- Ga6As5Sb (Cm): GFN1-xTB (tight binding) elastic Debye temperature θD 267.4 K
- InSn (Cmme): DFT-PBE N(E) within ~0.2 eV of EF 0.471 states/eV per atom, average vF 10.10 10⁵ m/s
- NbReS4, nanosheet, under an in-plane biaxial strain of +2.4%: HSE06@PBE electron affinity χ 4.53 eV
- SnC2O6 (C222): PBEsol+D3(BJ) effective mass of electrons 0.59 mₑ
- 1T-GeSe2 (P-3m1), on the lattice of SnSe2: rev-vdW-DF2 (remark: doubtful) N(E) within ~0.2 eV of EF 0.332 states/eV per atom
- ordered Ni3Li3ZnSn0.5Ge0.5 (Fmm2): DFT-PBE volume per atom 12.6 Å³/atom
- ordered In0.2Ga0.4Al0.4Sb (Imm2), +1% isotropic strain within the (100) plane: DFT-PBEsol longest Sb–neighbour distance in the first coordination sphere 2.804 Å, relative change in the (100) interplanar spacing -0.604 %
- ZrGeSi2O8 (C2/m): HSE06@PBE calculated direct band gap 5.151 eV
- NiAsO3 (R3c): MS2 (remark: not the ground state; doubtful: it includes the strain energy of another functional's geometry) E_f -1.13 eV per atom
- MgCdZnTe3 (P3m1): DFT-PBEsol elastic Debye temperature θD 181.5 K
- SiI3 (C2/m): rev-vdW-DF2 softest optical mode frequency at q = 0 (negative if unstable) 21.51 cm⁻¹
- MgZn5Se3Te3 (P3m1), under +2.25% shear between [11-20] and [0001]: vdW-DF-cx (remark: doubtful: the differences between the cells may be largely numerical noise or rounding) effective mass of electrons 0.12 mₑ
- FeNi5 (P-3m1), +2.4% axial strain in the [0001] direction: vdW-DF-C09 magnetization M 0.95 μB/atom
- MgZrInC (P-6m2): SevenNet-l3i5 (machine-learned potential) elastic stiffness constant C44 13.90 GPa, Poisson's ratio (Voigt–Reuss–Hill average) 0.304, vL (polycrystal) 4.284 km s⁻¹, transverse acoustic velocity vT in polycrystalline form 2.275 km s⁻¹, elastic Debye temperature θD 285.0 K
- ordered W0.5Mo0.5N (Pmm2), -1% isotropic strain within the (100) plane: DFT-PBEsol volume per atom 9.9 Å³/atom
- CsInPb2F6 (R3): DFT-PBE (remark: doubtful) softest optical mode frequency at q = 0 (negative if unstable) 41.28 cm⁻¹
- V4AlS8 (F-43m): DFT-PBE N(E) within ~0.4 eV of EF 0.406 states/eV per atom, max. atomic spin moment ms 1.207 μ_B
- H-phase Ti2SC: MACE-MPA-0 (machine-learned potential) E_f -1.27 eV per atom
- RuO2 (Fm-3m): DFT-PBE (remark: doubtful: it includes the strain energy of another functional's geometry) energy relative to the rutile phase 207.4 meV atom⁻¹
- Al2SbBr (Cm): HSE06@PBE calculated direct band gap 0.750 eV
- ZrSiO4 (P-421m): r2SCAN+D3(BJ)-ATM incompressibility 241 GPa; vs experiment: ZrSiO4 (zircon, I41/amd): bulk modulus 227 GPa (single crystal, linear P-V fit, static compression XRD)
- HfZrCl8 (P2), +1% biaxial strain in the (100) plane: HSE06@PBE calculated band gap 5.22 eV
- gamma-CuI (F-43m): PW91 Poisson's ratio (Voigt–Reuss–Hill average) 0.332, vL (polycrystal) 3.249 km s⁻¹, transverse acoustic velocity vT in polycrystalline form 1.629 km s⁻¹, elastic Debye temperature θD 179.0 K; vs experiment: longitudinal speed of sound 2.797 km/s (zincblende, single crystal, 300 K, Hill average of single-crystal constants, ultrasonic pulse), Debye temperature 181 K (zincblende)
- ordered Ca0.5Ba0.5TiO3 (Pmm2): DFT-PBEsol E_f -3.22 eV per atom
- CoTi (Pm-3m), on the lattice of CoFe: WC N(E) within ~0.2 eV of EF 1.187 states/eV per atom, max. atomic spin moment ms 0.000 μ_B
- Li3Ag3Sn2 (R3m): rSCAN N(E) within ~0.2 eV of EF 0.242 states/eV per atom
- ordered PtS0.75Se0.75Te0.5 (Pm), -1.6% axial strain in the [010] direction: DFT-PBE calculated band gap 0.00 eV
- ordered PtS0.5Se0.5Te (P3m1): PW91 N(E) within ~0.2 eV of EF 0.498 states/eV per atom
- TaMoCo2 (Cmmm): DFT-PBE E_f -0.04 eV per atom
- alpha-Al: PBE+D3(BJ) N(E) within ~0.2 eV of EF 0.392 states/eV per atom, shear modulus (VRH average) 35.48 GPa, E_Hill 93.76 GPa, Poisson's ratio (Voigt–Reuss–Hill average) 0.321, vL (polycrystal) 6.890 km s⁻¹, transverse acoustic velocity vT in polycrystalline form 3.534 km s⁻¹; vs experiment: shear modulus 26 GPa (fcc), Young's modulus 70 GPa (fcc), Poisson's ratio 0.34 (face-centered cubic), longitudinal speed of sound 6374 m/s (293 K), transverse speed of sound 3040 m/s (298 K, rolled)
- Mg5Zn3O8 (R3m), -0.75% biaxial strain in the (0001) plane: PET-OMAD-S+D3(BJ) (machine-learned potential) E_strain 1.291 meV atom⁻¹, average in-plane stress (σxx + σyy)/2 (tensile > 0) -2.983 GPa
- CdZnSSe (P3m1), +1% biaxial strain in the (0001) plane: DFT-PBE E_strain 1.233 meV atom⁻¹, average in-plane stress (σxx + σyy)/2 (tensile > 0) 0.966 GPa